Task: estimate the PBEsol+D3 result for PbZn$_{4}$Se$_{3}$Te$_{2}$ (space group R3m, No. 160) (remark: doubtful: it includes the strain energy of another functional's geometry).
Answer: ΔH$_{f}$ -0.3 eV per atom

Task: estimate the HSE result for Ta2Sn (space group I4/mmm).
Answer: ΔH$_{f}$ -0.1 eV per atom